DFT results

ωB97X-D3(BJ) gives the gas-phase oxidative addition Ir(C2H4)(acac) + H2 → IrH2(C2H4)(acac) (acac: acetylacetonate) an Ir partial charge in the first reactant (Hirshfeld scheme) of 0.18 e, a r_H–H (reacting bond, reactant 2) of 0.76 Å and a Mayer bond order for the H-H bond of the second reactant that undergoes reaction of 1.00.
ωB97X-D3(BJ) gives the gas-phase oxidative addition IrCp(CO) + SiH4 → IrH(SiH3)Cp(CO) an Ir partial charge in the first reactant (Hirshfeld scheme) of 0.03 e, a r(Si-H) for the reacting bond of reactant 2 of 1.48 Å, a Mayer bond order of the reacting Si-H bond in the second reactant of 0.96 and a Hirshfeld partial charge on the Si atom of the second reactant of 0.29 e.
ωB97X-D3(BJ) predicts that the oxidative addition Ir(acac)(CO) (g) + SiH₄ (g) → IrH(SiH₃)(acac)(CO) (g) (acac: acetylacetonate) has an Ir partial charge in the first reactant (Hirshfeld scheme) of 0.11 e, a r(Si-H) for the reacting bond of reactant 2 of 1.48 Å, a Mayer bond order of the reacting Si-H bond in the second reactant of 0.96 and a Hirshfeld partial charge on the Si atom of the second reactant of 0.29 e.
ωB97X-D3(BJ) predicts that the gas-phase oxidative addition IrCp(CO) + CH4 → IrH(CH3)Cp(CO) has an Ir partial charge in the first reactant (Hirshfeld scheme) of 0.03 e, a r(C-H) for the reacting bond of reactant 2 of 1.10 Å, a Mayer bond order of the reacting C-H bond in the second reactant of 1.00 and a Hirshfeld partial charge on the C atom of the second reactant of -0.17 e.